{"formula": "hexagonal Sc5Si3", "sg": "P63/mcm, hexagonal", "xc": "r2SCAN", "bulk modulus K [GPa]": 92}
{"formula": "Hf2ZrFe9", "sg": "R-3m", "xc": "r2SCAN", "bulk modulus K [GPa]": 159}
{"formula": "Sb2N5F11", "sg": "C2/c", "xc": "r²SCAN+rVV10", "bulk modulus K [GPa]": 16}
{"formula": "hexagonal YRh6As4", "sg": "P-6m2, hexagonal", "xc": "r2SCAN", "bulk modulus K [GPa]": 194}
{"formula": "monoclinic Na2ZrS3", "sg": "C2/m, monoclinic", "xc": "r2SCAN", "bulk modulus K [GPa]": 47}
{"formula": "orthorhombic K2Pd3Se4", "sg": "Fddd, orthorhombic", "xc": "r2SCAN", "bulk modulus K [GPa]": 24}
{"formula": "pyroxene CaZnGe2O6", "xc": "r2SCAN", "bulk modulus K [GPa]": 108}
{"formula": "V3SiC", "sg": "Cmcm", "xc": "r²SCAN+rVV10", "bulk modulus K [GPa]": 234}
{"formula": "hexagonal ScIr6Si4", "sg": "P-6m2, hexagonal", "xc": "r2SCAN", "bulk modulus K [GPa]": 265}
{"formula": "monoclinic SrCu2Sn2", "sg": "C2/m, monoclinic", "xc": "r2SCAN", "bulk modulus K [GPa]": 62}
{"formula": "monoclinic Hf2Zr2N3", "sg": "C2/m, monoclinic", "xc": "r²SCAN+rVV10", "bulk modulus K [GPa]": 224}
{"formula": "Ir2Ge3", "sg": "P63/mmc", "xc": "r2SCAN", "bulk modulus K [GPa]": 176}